Computed values

compound & symmetry & case & functional & remark & LTC at 300 K with the defect modelled solely by its mass difference ΔM [W/m-K] \\
\hline
3C-silicon carbide & F-43m & La_Si center, charge -1, no free-carrier scattering, 1e20 defects/cm³ & HSE06 (partly with r2SCAN force constants) + T-matrix and Boltzmann transport & the same calculation in r2SCAN missed its lab check on dopants that give free carriers; may not be converged in the phonon mesh; from a small supercell, whose images affect the defect strongly & 201 \\